At the harmonic transition-state theory on optB88-vdW//rev-vdW-DF2 level, the breakup of surface-bound SiFN(CH3)2 into surface-bound SiN(CH3)2 and F fragments on (021)-oriented, Si-terminated C49 TiSi2 (crystal axes chosen so that a < c < b) (remark: the same calculation in rev-vdW-DF2 missed its lab check on barriers) shows a log10 of the forward rate constant in s⁻¹ (200 °C) of 5.5, a log10 of the forward rate constant in s⁻¹ (300 °C) of 7.1, a log10 of the forward rate constant in s⁻¹ (400 °C) of 8.1 and a log10 of the backward rate constant in s⁻¹ (300 °C, per site at unit coverages) of 5.0. According to harmonic transition-state theory on RPBE//rev-vdW-DF2, the elementary step Rh(CH3C(O)CC(CH3)O)* ⟶ Rh* + CH3C(O)CC(CH3)O* on Al/Rh-terminated RhAl(110) has a log10 of the forward rate constant in s⁻¹ (200 °C) of 12.1, a log10 of the forward rate constant in s⁻¹ (300 °C) of 12.2, a log10 of the forward rate constant in s⁻¹ (400 °C) of 12.4 and a log10 of the backward rate constant in s⁻¹ (300 °C, per site at unit coverages) of 10.9. At the harmonic transition-state theory on optB88-vdW//rev-vdW-DF2 level, the reaction (Cp)* + O* → cyclo[CCHCHCHCH]* + OH* on Mo(321) (remark: the same calculation in rev-vdW-DF2 missed its lab check on barriers) shows a log10 of the forward rate constant in s⁻¹ (200 °C, per site at unit coverages) of 0.9, a log10 of the forward rate constant in s⁻¹ (300 °C, per site at unit coverages) of 3.0, a log10 of the forward rate constant in s⁻¹ (400 °C, per site at unit coverages) of 4.5 and a log10 of the backward rate constant in s⁻¹ (300 °C, per site at unit coverages) of 7.3. According to harmonic transition-state theory on optB88-vdW//rev-vdW-DF2, the reaction AlH(CH3)2Br* → AlH(CH3)2* + Br* on Al-terminated Al3Ta(110) (remark: the same calculation in rev-vdW-DF2 missed its lab check on barriers; the barrier may be too low, as DFT didn't follow the whole path) has a log10 of the forward rate constant in s⁻¹ (200 °C) of 4.5, a log10 of the forward rate constant in s⁻¹ (300 °C) of 5.7, a log10 of the forward rate constant in s⁻¹ (400 °C) of 6.6 and a log10 of the backward rate constant in s⁻¹ (300 °C, per site at unit coverages) of 5.4. At the harmonic transition-state theory on r2SCAN+rVV10//rev-vdW-DF2 level, the reaction CH3CHC(O)CCHCHC* → CH3CC(O)CCHCHC* + H* on Ir(111) (remark: the same calculation in rev-vdW-DF2 missed its lab check on barriers) shows a log10 of the forward rate constant in s⁻¹ (200 °C) of 8.9, a log10 of the forward rate constant in s⁻¹ (300 °C) of 9.7, a log10 of the forward rate constant in s⁻¹ (400 °C) of 10.3 and a log10 of the backward rate constant in s⁻¹ (300 °C, per site at unit coverages) of 7.2. At the harmonic transition-state theory on r2SCAN+rVV10//rev-vdW-DF2 level, the elementary step Al(N(CH3)2)Cl2* ⟶ AlCl2* + N(CH3)2* on Al/Co-terminated CoAl(110) (remark: the same calculation in rev-vdW-DF2 missed its lab check on barriers; the slab's lower magnetic state isn't used) shows a log10 of the forward rate constant in s⁻¹ (200 °C) of 9.3, a log10 of the forward rate constant in s⁻¹ (300 °C) of 9.9, a log10 of the forward rate constant in s⁻¹ (400 °C) of 10.3, a log10 of the backward rate constant in s⁻¹ (300 °C, per site at unit coverages) of 9.8 and a log10 of the reaction probability per collision from the gas (300 °C) of 0.0. At the harmonic transition-state theory on RPBE//rev-vdW-DF2 level, the reaction Al(N(CH3)2)2(CH3)* → Al(N(CH3)2)(CH3)* + N(CH3)2* on Al-terminated γ-TiAl(110) shows a log10 of the forward rate constant in s⁻¹ (200 °C) of 5.5, a log10 of the forward rate constant in s⁻¹ (300 °C) of 6.8, a log10 of the forward rate constant in s⁻¹ (400 °C) of 7.8, a log10 of the backward rate constant in s⁻¹ (300 °C, per site at unit coverages) of 5.3 and a log10 of the reaction probability per collision from the gas (300 °C) of -3.8. According to harmonic transition-state theory on rev-vdW-DF2, splitting of chemisorbed HCO into adsorbed CO and a hydrogen adatom on Si-terminated NiSi2(111) (remark: this method missed its lab check on barriers) has a log10 of the forward rate constant in s⁻¹ (200 °C) of 6.2, a log10 of the forward rate constant in s⁻¹ (300 °C) of 7.8, a log10 of the forward rate constant in s⁻¹ (400 °C) of 8.8 and a log10 of the backward rate constant in s⁻¹ (300 °C, per site at unit coverages) of 9.7. According to harmonic transition-state theory on RPBE//rev-vdW-DF2, the reaction SiClN(C(CH3)(NCH3))(CH3)* → SiN(C(CH3)(NCH3))(CH3)* + Cl* on Co/Si-terminated CoSi(100) has a log10 of the forward rate constant in s⁻¹ (200 °C) of 9.2, a log10 of the forward rate constant in s⁻¹ (300 °C) of 9.9, a log10 of the forward rate constant in s⁻¹ (400 °C) of 10.4 and a log10 of the backward rate constant in s⁻¹ (300 °C, per site at unit coverages) of 13.1. At the harmonic transition-state theory on r2SCAN+rVV10//rev-vdW-DF2 level, the surface reaction cyclo[C(O)CCHCHCH](a) → CHCHCHCCO(a) on the Cu(111) facet (remark: the same calculation in rev-vdW-DF2 missed its lab check on barriers) shows a log10 of the forward rate constant in s⁻¹ (200 °C) of -1.2, a log10 of the forward rate constant in s⁻¹ (300 °C) of 1.4, a log10 of the forward rate constant in s⁻¹ (400 °C) of 3.3 and a log10 of the backward rate constant in s⁻¹ (300 °C) of 5.6. According to harmonic transition-state theory on RPBE//rev-vdW-DF2, cyclo[C(C(CH2)(CH3))CH(O)CHC(CH2)CHCH]* + O* → cyclo[C(C(CH2)2)CH(O)CHC(CH2)CHCH]* + OH* on Ru(0001) has a log10 of the forward rate constant in s⁻¹ (200 °C, per site at unit coverages) of 1.8, a log10 of the forward rate constant in s⁻¹ (300 °C, per site at unit coverages) of 3.7, a log10 of the forward rate constant in s⁻¹ (400 °C, per site at unit coverages) of 5.1 and a log10 of the backward rate constant in s⁻¹ (300 °C, per site at unit coverages) of 4.5. According to harmonic transition-state theory on r2SCAN+rVV10//rev-vdW-DF2, splitting of chemisorbed Al(CH3)2F into adsorbed Al(CH3)2 and a fluorine adatom on Al-terminated RuAl(100) (remark: the same calculation in rev-vdW-DF2 missed its lab check on barriers) has a log10 of the forward rate constant in s⁻¹ (200 °C) of 0.7, a log10 of the forward rate constant in s⁻¹ (300 °C) of 2.9, a log10 of the forward rate constant in s⁻¹ (400 °C) of 4.5, a log10 of the backward rate constant in s⁻¹ (300 °C, per site at unit coverages) of 10.5 and a log10 of the reaction probability per collision from the gas (300 °C) of 0.0. According to harmonic transition-state theory on r2SCAN+rVV10//rev-vdW-DF2, Co(CH2CHCH2)(a) → Co(a) + CH2CHCH2(a) on the (0001) face of cobalt (remark: the same calculation in rev-vdW-DF2 missed its lab check on barriers; no saddle, as the path falls straight to the products) has a log10 of the forward rate constant in s⁻¹ (200 °C) of 9.0, a log10 of the forward rate constant in s⁻¹ (300 °C) of 9.5, a log10 of the forward rate constant in s⁻¹ (400 °C) of 9.9 and a log10 of the backward rate constant in s⁻¹ (300 °C, per site at unit coverages) of 6.1. According to harmonic transition-state theory on optB88-vdW//rev-vdW-DF2, MoO2(NH)Cl2* → MoO2Cl2* + NH* on the Mo/N-terminated β-Mo2N(001) surface (remark: the same calculation in rev-vdW-DF2 missed its lab check on barriers) has a log10 of the forward rate constant in s⁻¹ (200 °C) of -1.3, a log10 of the forward rate constant in s⁻¹ (300 °C) of 1.2, a log10 of the forward rate constant in s⁻¹ (400 °C) of 2.9 and a log10 of the backward rate constant in s⁻¹ (300 °C, per site at unit coverages) of -10.3. According to harmonic transition-state theory on optB88-vdW//rev-vdW-DF2, the WCl5 + Si → WCl4 + SiCl reaction with all species adsorbed on W(110) (remark: the same calculation in rev-vdW-DF2 missed its lab check on barriers; a lower minimum lies just before the saddle; only an estimate, as no saddle converged) has a log10 of the forward rate constant in s⁻¹ (200 °C, per site at unit coverages) of 4.9, a log10 of the forward rate constant in s⁻¹ (300 °C, per site at unit coverages) of 6.3 and a log10 of the forward rate constant in s⁻¹ (400 °C, per site at unit coverages) of 7.3. At the harmonic transition-state theory on RPBE//rev-vdW-DF2 level, the reaction Ni(CH2CHCH2)(Cp)* → Ni(CH2CHCH2)* + (Cp)* on Ni/Si-terminated NiSi(111) (remark: DFT didn't follow the whole path) shows a log10 of the forward rate constant in s⁻¹ (200 °C) of 8.7, a log10 of the forward rate constant in s⁻¹ (300 °C) of 9.5, a log10 of the forward rate constant in s⁻¹ (400 °C) of 10.1, a log10 of the backward rate constant in s⁻¹ (300 °C, per site at unit coverages) of -6.9 and a log10 of the reaction probability per collision from the gas (300 °C) of -4.5. At the harmonic transition-state theory on optB88-vdW//rev-vdW-DF2 level, the reaction CH3CH* → CH2CH* + H* on Si-terminated tetragonal WSi2(112) (remark: the same calculation in rev-vdW-DF2 missed its lab check on barriers; the surface itself rearranges) shows a log10 of the forward rate constant in s⁻¹ (200 °C) of 2.2, a log10 of the forward rate constant in s⁻¹ (300 °C) of 4.1 and a log10 of the forward rate constant in s⁻¹ (400 °C) of 5.4. At the harmonic transition-state theory on RPBE//rev-vdW-DF2 level, CH3C* -> CH2C* + H* on δ-Ni2Si(100) with Ni termination, in the b < a < c setting shows a log10 of the forward rate constant in s⁻¹ (200 °C) of 8.6, a log10 of the forward rate constant in s⁻¹ (300 °C) of 9.4, a log10 of the forward rate constant in s⁻¹ (400 °C) of 10.0 and a log10 of the backward rate constant in s⁻¹ (300 °C, per site at unit coverages) of 8.6. According to harmonic transition-state theory on rev-vdW-DF2, the reaction chain-C6* → CCCCC* + C* on Al/Sc-terminated Al3Sc(111) (chain-C6: a chain of bare carbon atoms) (remark: this method missed its lab check on barriers; the surface itself rearranges) has a log10 of the forward rate constant in s⁻¹ (200 °C) of -1.9, a log10 of the forward rate constant in s⁻¹ (300 °C) of 0.7 and a log10 of the forward rate constant in s⁻¹ (400 °C) of 2.5. At the harmonic transition-state theory on rev-vdW-DF2 level, the reaction Al(CH3)* → Al* + CH3* on Al-terminated Al3Ti(110) (remark: this method missed its lab check on barriers) shows a log10 of the forward rate constant in s⁻¹ (200 °C) of 0.7, a log10 of the forward rate constant in s⁻¹ (300 °C) of 2.7, a log10 of the forward rate constant in s⁻¹ (400 °C) of 4.1 and a log10 of the backward rate constant in s⁻¹ (300 °C, per site at unit coverages) of 7.4. According to harmonic transition-state theory on r2SCAN+rVV10//rev-vdW-DF2, Ti(NH3)Cl4* → TiCl4* + NH3* on N/Ti-terminated TiN(100) (remark: the same calculation in rev-vdW-DF2 missed its lab check on barriers; only an estimate, as no saddle converged) has a log10 of the forward rate constant in s⁻¹ (200 °C) of 4.4, a log10 of the forward rate constant in s⁻¹ (300 °C) of 6.1 and a log10 of the forward rate constant in s⁻¹ (400 °C) of 7.4. According to harmonic transition-state theory on RPBE//rev-vdW-DF2, the reaction Co(CH2CHCH2)* → Co* + CH2CHCH2* on Si-terminated CoSi2(111) precovered with 16.1 Si per nm² (periodic surface cell of 1.12 square nanometres) has a log10 of the forward rate constant in s⁻¹ (200 °C) of 2.6, a log10 of the forward rate constant in s⁻¹ (300 °C) of 4.3, a log10 of the forward rate constant in s⁻¹ (400 °C) of 5.6 and a log10 of the backward rate constant in s⁻¹ (300 °C, per site at unit coverages) of 9.8. According to harmonic transition-state theory on rev-vdW-DF2, the reaction Rh(MeCp)* + H* → Rh* + MeCpH* on Rh(111) (MeCpH: 1-methylcyclopentadiene) (remark: this method missed its lab check on barriers; the saddle is only one stage's, and another may be higher; DFT didn't follow the whole path) has a log10 of the forward rate constant in s⁻¹ (200 °C, per site at unit coverages) of -0.2, a log10 of the forward rate constant in s⁻¹ (300 °C, per site at unit coverages) of 1.9, a log10 of the forward rate constant in s⁻¹ (400 °C, per site at unit coverages) of 3.3 and a log10 of the backward rate constant in s⁻¹ (300 °C, per site at unit coverages) of 10.0. According to harmonic transition-state theory on RPBE//rev-vdW-DF2, splitting of chemisorbed SiCl3 into adsorbed SiCl2 and a chlorine adatom on Si-terminated NbSi2(10-12) has a log10 of the forward rate constant in s⁻¹ (200 °C) of 10.4, a log10 of the forward rate constant in s⁻¹ (300 °C) of 10.7, a log10 of the forward rate constant in s⁻¹ (400 °C) of 11.0 and a log10 of the backward rate constant in s⁻¹ (300 °C, per site at unit coverages) of 6.8. At the harmonic transition-state theory on r2SCAN+rVV10//rev-vdW-DF2 level, Ta–Br bond cleavage in adsorbed TaBr, leaving Ta* and Br*, on TaSi2(10-12) with Si termination (remark: the same calculation in rev-vdW-DF2 missed its lab check on barriers) shows a log10 of the forward rate constant in s⁻¹ (200 °C) of -3.9, a log10 of the forward rate constant in s⁻¹ (300 °C) of -1.1, a log10 of the forward rate constant in s⁻¹ (400 °C) of 0.9 and a log10 of the backward rate constant in s⁻¹ (300 °C, per site at unit coverages) of 10.1. At the harmonic transition-state theory on optB88-vdW//rev-vdW-DF2 level, the reaction AlH2Cl* → AlHCl* + H* on Al-terminated θ-CuAl2(001) (remark: the same calculation in rev-vdW-DF2 missed its lab check on barriers) shows a log10 of the forward rate constant in s⁻¹ (200 °C) of 9.9, a log10 of the forward rate constant in s⁻¹ (300 °C) of 10.4, a log10 of the forward rate constant in s⁻¹ (400 °C) of 10.8, a log10 of the backward rate constant in s⁻¹ (300 °C, per site at unit coverages) of 10.1 and a log10 of the reaction probability per collision from the gas (300 °C) of 0.0. According to harmonic transition-state theory on r2SCAN+rVV10//rev-vdW-DF2, cyclo[CH(SiCl3)CHCHCHCH](ads) → Cp(ads) + SiCl3(ads) on the mixed Ru/Si-terminated (110) surface of CsCl-structured RuSi (remark: the same calculation in rev-vdW-DF2 missed its lab check on barriers) has a log10 of the forward rate constant in s⁻¹ (200 °C) of -6.9, a log10 of the forward rate constant in s⁻¹ (300 °C) of -3.3, a log10 of the forward rate constant in s⁻¹ (400 °C) of -0.7, a log10 of the backward rate constant in s⁻¹ (300 °C, per site at unit coverages) of -10.5 and a log10 of the reaction probability per collision from the gas (300 °C) of -9.3.